According to RPBE, aluminum-on-tantalum-site plus tantalum monovacancy pair in tetragonal Al₃Ta in No. 139 (D022 structure) (remark: the same calculation in r2SCAN missed its lab check on diffusion in compounds) has a migration barrier (in the basal plane) of 4.27 eV, an activation energy of diffusion, formation plus migration (in the basal plane, stoichiometric crystal at 300 °C) of 7.46 eV, a migration barrier counted from the lowest metastable state on its path (in the basal plane) of 4.11 eV, a migration barrier (along c) of 5.07 eV, an activation energy of diffusion, formation plus migration (along c, stoichiometric crystal at 300 °C) of 8.26 eV and a migration barrier counted from the lowest metastable state on its path (along c) of 4.74 eV.
According to ωB97M(2)//PBE0-D3(BJ), the gas-phase reaction Co(CO)2(NO)(PMe3) → Co(CO)(NO)(PMe3) + CO (remark: this method missed its lab check; the functionals disagree widely; far from the other functionals) has a bond dissociation enthalpy at 298 K of 295.8 kJ/mol.
At the r2SCAN meta-GGA level, a stack of monoclinic ZrO2(010) between TiN(001) electrodes with 5.5 more O per nm² (interface 2) (remark: one small model of the interface; the same calculation in HSE06 failed its lab check on electron barriers) shows a hole barrier from the Fermi level to the oxide's VBM of 2.64 eV.
At the scalar-relativistic ωB97M-V level, an isolated pair of neutral Hg and Pb atoms (lowest electronic state found, relative to the separate atoms) (remark: not checked against measurements; lacks spin-orbit coupling, which matters here) shows an interaction energy (1.2 Å apart) of 177.1 eV, an interaction energy (1.3 Å apart) of 116.8 eV, an interaction energy (1.4 Å apart) of 76.59 eV, an interaction energy (1.5 Å apart) of 50.10 eV, an interaction energy (1.6 Å apart) of 32.77 eV and an interaction energy (1.8 Å apart) of 13.86 eV.
At the harmonic transition-state theory on r²SCAN+rVV10//rev-vdW-DF2 level, NH₃* dissociation to NH₂* + H* on CH/Ru(0001) with 9.8 CH species/nm² (1.02 nm² cell) (remark: the same calculation in rev-vdW-DF2 missed its lab check on clean surfaces' barriers; the barrier may be too high, as the path starts above the reactants' lowest state; any barrier to entering the layer is left out) shows a log10 of the reaction probability per collision from the gas (300 °C, if the layer doesn't block it) of -3.3.
At the r²SCAN+SOC + Boltzmann transport with a constant mean free path level, orthorhombic Lu₃Os in No. 62 (r2SCAN structure, axes c < a < b) (remark: not checked against measurements) shows a transverse orbital magnetoresistance Δρ/ρ (averaged over three axes, with field times mean free path at 100 T nm) of 3.9 %, a transverse orbital magnetoresistance Δρ/ρ (averaged over three axes, with field times mean free path at 1000 T nm) of 110 %, a longitudinal orbital magnetoresistance Δρ/ρ (averaged over three axes, with field times mean free path at 100 T nm) of 1.6 % and a longitudinal orbital magnetoresistance Δρ/ρ (averaged over three axes, with field times mean free path at 1000 T nm) of 35 %.
According to r2SCAN meta-GGA, an O atom (bonded to 1 In, 1 Ga and 1 Zn at 1.86 to 2.08 Å) in amorphous InGaZnO₄ with a low mass density of 4.75 g cm⁻³ (defect-free, quenched sample 8) (remark: such values missed their lab check; a learned potential made the glass) has a quadrupole coupling C_Q of ¹⁷O of 6.10 MHz and a field-gradient asymmetry η of 0.24.
According to binary-encounter-Bethe (BEB) theory on Hartree-Fock orbitals with an ωB97M-V threshold, gaseous Se(NHMe)2 (name: bis(methylamido)selenium) (remark: not checked against measurements) has a total electron-impact ionization cross section at 10 eV of 0.382 Å², a total electron-impact ionization cross section at 12 eV of 1.12 Å², a total electron-impact ionization cross section at 15 eV of 2.56 Å², a total electron-impact ionization cross section at 20 eV of 5.47 Å², a total electron-impact ionization cross section at 30 eV of 9.83 Å² and a total electron-impact ionization cross section at 50 eV of 13.4 Å².
At the r2SCAN meta-GGA level, Li substituting for Zn at the (111) coherent twin boundary in cubic ZnTe in No. 216 (a rotation twin, charge -1) shows a Bader charge of Li (on the site nearest the fault plane) of 0.86 e, a distance from Li to its nearest atom (on the site nearest the fault plane) of 2.679 Å, a Bader charge of Li (far from the fault) of 0.86 e and a distance from Li to its nearest atom (far from the fault) of 2.675 Å.
According to r2SCAN meta-GGA, amorphous indium zinc oxide (In:Zn = 1:1 in atomic ratio) with interstitial hydrogen (charge -1, with H bonded to Zn at 1.63 Å, Zn at 1.82 Å, and 2.62 Å from the nearest O) (remark: a learned potential made the glass; this method's wavenumbers just missed their lab check) has a highest harmonic wavenumber of H of 1524 cm-1 and a Bader charge of H of -0.44 e.
According to ωB97M-V//ωB97X-D3(BJ), the MoSF + F⁺ + 2e⁻ channel in the electron ionization of gas-phase MoSF₂ (remark: not checked against measurements) has a thermochemical threshold energy at 0 K of 22.75 eV.
According to HSE06 on r²SCAN geometries, Bi solute atom at an N lattice site near the I2 SF on (0001) of hexagonal AlN in No. 186 (charge 0) (remark: not checked against measurements) has a segregation energy (on the site nearest the fault plane, negative if bound) of -0.452 eV.
According to r2SCAN meta-GGA, wurtzite AlN doped with 4.17% Y on the cation sites (stress-free, one quasi-random Al46Y2N48 cell, single domain) (remark: not checked against measurements) has an elastic constant C11 of 380 GPa, an elastic constant C12 of 137 GPa, an elastic constant C13 of 110 GPa, an elastic constant C33 of 355 GPa and an elastic constant C44 of 114 GPa.
At the HSE06-D3(BJ)//r²SCAN+rVV10 level, the etch step *AlCl + *O + HF(g) + H2O(g) → *AlCl-F + *O-H + H2O(g) (HF splitting its H-F bond over AlCl and O, with H2O as the proton's relay) on chlorinated α-Al₂O₃(0001) surface with 5.1 terminal Cl/nm² and 5.1 bridging OH/nm² (1.37 nm² cell) shows a computed gap of the thin slab with its surface states (before the step) of 6.88 eV, a highest occupied level of the slab (before the step, relative to vacuum) of -9.46 eV, a lowest unoccupied level of the slab (before the step, relative to vacuum) of -2.58 eV, a computed gap of the thin slab with its surface states (after the step, with any gaseous product gone) of 6.72 eV, a highest occupied level of the slab (after the step, with any gaseous product gone, relative to vacuum) of -9.39 eV and a lowest unoccupied level of the slab (after the step, with any gaseous product gone, relative to vacuum) of -2.67 eV.
According to HSE06//r²SCAN+rVV10, the reaction OH(surface) + HF(g) → F(surface) + H2O(g) on Si0.5Ge0.5(100), with OH on each dimer's Si and H on its Ge, on alternate sides of the row, after replacing 3.3 OH per nm² by F (1.23 nm² cell) (remark: r2SCAN+rVV10 missed its lab check on metals; one random arrangement of the alloy) has a mean reaction energy (from zero up to this coverage) of -0.41 eV and a mean reaction energy (from 2.4 per nm² up to this coverage) of -0.39 eV.
At the CCSD(T)//ωB97X-D3(BJ) level, the gas-phase dissociative ionization e⁻ + C6H5Cl → Ph + Cl⁺ + 2 e⁻ (parent molecule: chlorobenzene) shows a thermochemical threshold energy at 0 K of 17.02 eV.
At the DLPNO-CCSD(T)/CBS//B3LYP-D4 plus ωB97M-V/SMD solvation with no outer waters and a literature proton hydration energy level, the ionization of [SnF(OH)₃(H₂O)₂] in water to its conjugate base [SnF(OH)₄(H₂O)]⁻ and H⁺ (remark: the same calculation in ωB97M-V/SMD missed its lab check; the method's mean absolute error on like measurements is 4.4 log units) shows a pKa at 25 °C of 5.3.
At the r²SCAN molecular dynamics level, the C primary knock-on atom (PKA) in cubic SiC in No. 216 (bonded to 4 Si, 184-atom cell at 0 K, kicked about 3° off [-1-1-1], 3° from pointing at a bonded neighbour, on a line that passes 0.1 Å from the Si atom 1.9 Å ahead, one trajectory after a recoil of 46.9 eV) shows a potential energy over the perfect crystal's (at 269.8 fs) of 23.89 eV.
According to scalar-relativistic r²SCAN, the Be + Ni system (two neutral atoms in free space) (lowest electronic state found, head-on collision, by centre-of-mass energy) (remark: not checked against measurements) has a distance of closest approach (at 1000 eV) of 0.2916 Å and a distance of closest approach (at 3000 eV) of 0.177 Å.
According to ωB97M-V//ωB97X-D3(BJ), the gas-phase ion-pair formation e⁻ + BEt2Cl → BEtCl⁺ + C2H5⁻ + e⁻ (remark: not checked against measurements) has a thermochemical threshold energy at 0 K of 11.07 eV.
According to ωB97M-V//PBE0-D3(BJ), the gas-phase reaction SF2 → SF + F (remark: not checked against measurements) has a bond dissociation enthalpy at 298 K of 379.0 kJ/mol, a Gibbs energy of reaction at 298 K and 1 bar of 341 kJ/mol, a Gibbs energy of reaction at 500 K and 1 bar of 315 kJ/mol and a Gibbs energy of reaction at 700 K and 1 bar of 289 kJ/mol.
At the optB88-vdW//rev-vdW-DF2 level, dissociation of adsorbed CHOH into COH* and H* on Al-terminated Al₃Ti(110) (remark: not checked against measurements) shows a reaction energy (each species adsorbed separately) of 0.18 eV.
At the r²SCAN + one-dimensional multiphonon theory with HSE06 coupling level, Hf on Si's site next to a vacancy of O in alpha-quartz SiO2 in P3221 (net spin 0 μB at charge 0 and 1 μB at charge -1) (remark: the same atoms are lower as another defect; such values missed their lab check badly, and real capture can be far faster) shows a direct multiphonon capture cross-section at 300 K (electron capture at charge 0) of 7.4e-16 cm².
At the r2SCAN meta-GGA level, an O dangling bond (backed by one Si) with added H near the interface of SiO2 on Si(111) (4.2 Å into the amorphous SiO2 from interface 1) (remark: one site in one model; the defect moves or rebonds away from this site; a lower structure may be missing; the same calculation in HSE06 missed its lab check) shows a binding energy (positive if bound) relative to a free H atom (Fermi level at the VBM of Si) of 2.68 eV, a binding energy (positive if bound) relative to a free H atom (Fermi level at mid-gap of Si) of 3.05 eV and a binding energy (positive if bound) relative to a free H atom (Fermi level at the CBM of Si) of 3.43 eV.